Calculated properties

With r2SCAN meta-GGA, we obtain for hexagonal Sc₃RuPd₂Ga₃ (#189) a per-atom electron population of the occupied Ga(4s) states of 1.2, an E_F-referenced center of mass of the occupied Ga 4s partial DOS of -6.65 eV, a per-atom electron population of the occupied Ga(4p) states of 2.4 and an E_F-referenced center of mass of the occupied Ga 4p partial DOS of -2.69 eV.

With r2SCAN meta-GGA, we obtain for monoclinic Ca₂Ga₂Si (#12) a per-atom electron population of the occupied Ga(4s) states of 1.3, an E_F-referenced center of mass of the occupied Ga 4s partial DOS of -6.67 eV, a per-atom electron population of the occupied Ga(4p) states of 2.8, an E_F-referenced center of mass of the occupied Ga 4p partial DOS of -2.55 eV, a per-atom electron population of the occupied Si(3p) states of 3.4 and an E_F-referenced center of mass of the occupied Si 3p partial DOS of -3.08 eV.

Calculations on Zr5Ga2Si (I4/mcm) with r2SCAN meta-GGA yield a per-atom electron population of the occupied Si(3p) states of 3.1 and an E_F-referenced center of mass of the occupied Si 3p partial DOS of -2.65 eV.

Calculations on monoclinic Y₂V₄Fe₃C₃ (#15) with r2SCAN meta-GGA yield a per-atom electron population of the occupied Y(4d) states of 2.3, an E_F-referenced center of mass of the occupied Y 4d partial DOS of -2.58 eV, a per-atom electron population of the occupied V(3d) states of 3.8, an E_F-referenced center of mass of the occupied V 3d partial DOS of -2.32 eV, a per-atom electron population of the occupied Fe(3d) states of 6.7 and an E_F-referenced center of mass of the occupied Fe 3d partial DOS of -2.56 eV.

Calculations on orthorhombic Ti₄VRu₃ (#47) with r2SCAN meta-GGA yield a per-atom electron population of the occupied Ti(3d) states of 2.8, an E_F-referenced center of mass of the occupied Ti 3d partial DOS of -2.35 eV, a per-atom electron population of the occupied V(3d) states of 3.9, an E_F-referenced center of mass of the occupied V 3d partial DOS of -1.80 eV, a per-atom electron population of the occupied Ru(4d) states of 7.4 and an E_F-referenced center of mass of the occupied Ru 4d partial DOS of -2.90 eV.

Calculations on tetragonal Rh₃SnB (#140) with r2SCAN meta-GGA yield a per-atom electron population of the occupied B(2p) states of 2.3 and an E_F-referenced center of mass of the occupied B 2p partial DOS of -4.88 eV.

Calculations on orthorhombic C₈H₄ClNO₂ (#33) with r²SCAN+rVV10 yield a per-atom electron population of the occupied N(2p) states of 3.6, an occupied N 2p band center relative to the valence band maximum of -5.78 eV, a per-atom electron population of the occupied Cl(3p) states of 5.1 and an occupied Cl 3p band center relative to the valence band maximum of -3.22 eV.

Calculations on tetragonal In₂Se₂S (#109) with r²SCAN+rVV10 yield a per-atom electron population of the occupied In(5s) states of 1.0, an occupied In 5s band center relative to the valence band maximum of -5.69 eV, a per-atom electron population of the occupied In(5p) states of 1.5, a per-atom electron population of the occupied Se(4p) states of 4.5, an occupied Se 4p band center relative to the valence band maximum of -2.12 eV and a per-atom electron population of the occupied S(3p) states of 4.7.

With r²SCAN+rVV10, we obtain for monoclinic SnCl₄·5H₂O (#15) a per-atom electron population of the occupied Sn(5s) states of 0.9, an occupied Sn 5s band center relative to the valence band maximum of -7.62 eV, a per-atom electron population of the occupied Sn(5p) states of 1.1, an occupied Sn 5p band center relative to the valence band maximum of -3.26 eV, a per-atom electron population of the occupied O(2p) states of 5.0 and an occupied O 2p band center relative to the valence band maximum of -3.75 eV.

With r2SCAN meta-GGA, we obtain for Yb6Cu16Al7 (Fm-3m) a per-atom electron population of the occupied Al(3p) states of 2.6 and an E_F-referenced center of mass of the occupied Al 3p partial DOS of -2.97 eV.

Calculations on Ba2CuAu6Ge (R-3m) with r2SCAN meta-GGA yield a per-atom electron population of the occupied Ge(4s) states of 1.6, an E_F-referenced center of mass of the occupied Ge 4s partial DOS of -9.53 eV, a per-atom electron population of the occupied Ge(4p) states of 3.4 and an E_F-referenced center of mass of the occupied Ge 4p partial DOS of -4.02 eV.

With r²SCAN+rVV10, we obtain for triclinic C₁₆H₂₀FeN₁₄S₂ (#2) a per-atom electron population of the occupied Fe(3d) states of 6.6, an occupied Fe 3d band center relative to the valence band maximum of -0.92 eV, a per-atom electron population of the occupied C(2p) states of 2.5, an occupied C 2p band center relative to the valence band maximum of -6.61 eV, a per-atom electron population of the occupied N(2p) states of 3.1 and an occupied N 2p band center relative to the valence band maximum of -5.61 eV.

Calculations on tetragonal Ti₅NbBi₂ (#115) with r2SCAN meta-GGA yield a per-atom electron population of the occupied Ti(3d) states of 3.0, an E_F-referenced center of mass of the occupied Ti 3d partial DOS of -1.40 eV, a per-atom electron population of the occupied Nb(4d) states of 4.6, an E_F-referenced center of mass of the occupied Nb 4d partial DOS of -1.67 eV, a per-atom electron population of the occupied Bi(6s) states of 1.6 and an E_F-referenced center of mass of the occupied Bi 6s partial DOS of -12.17 eV.

Calculations on rhombohedral Cs₂NaRh₃F₁₂ (#166) with r2SCAN meta-GGA yield a per-atom electron population of the occupied Cs(5p) states of 6.0, an occupied Cs 5p band center relative to the valence band maximum of -6.84 eV, a per-atom electron population of the occupied Rh(4d) states of 7.0, an occupied Rh 4d band center relative to the valence band maximum of -2.10 eV, a per-atom electron population of the occupied F(2p) states of 5.6 and an occupied F 2p band center relative to the valence band maximum of -4.36 eV.

With r²SCAN+rVV10, we obtain for hexagonal CrMoS₄ (#187) a per-atom electron population of the occupied Cr(3d) states of 5.0, an E_F-referenced center of mass of the occupied Cr 3d partial DOS of -2.88 eV, a per-atom electron population of the occupied Mo(4d) states of 5.1, an E_F-referenced center of mass of the occupied Mo 4d partial DOS of -3.44 eV, a per-atom electron population of the occupied S(3p) states of 4.3 and an E_F-referenced center of mass of the occupied S 3p partial DOS of -3.63 eV.

Calculations on corundum-type In2O3 (R-3c) with r2SCAN meta-GGA yield a per-atom electron population of the occupied In(5s) states of 0.5, an occupied In 5s band center relative to the valence band maximum of -4.33 eV, a per-atom electron population of the occupied In(5p) states of 0.7, an occupied In 5p band center relative to the valence band maximum of -2.62 eV, a per-atom electron population of the occupied O(2p) states of 4.9 and an occupied O 2p band center relative to the valence band maximum of -1.70 eV.